First-principles data

PrW<sub>2</sub>B<sub>6</sub> (#71) was studied in PBE, where its formation energy per atom equals -0.41 eV per atom.
Within r²SCAN+rVV10, CsRbCr2Br6 (Cc) is found to have a formation energy per atom of -1.44 eV per atom.